Calculated properties

| formula | space group | system | functional | QTAIM charge of the P atom with the defect in the +1 charge state [e] | QTAIM charge of the P atom with the defect in the -1 charge state [e] |
|---|---|---|---|---|---|
| HfO2 | Pca21 | P on Hf's site | r2SCAN meta-GGA | 3.85 | 2.30 |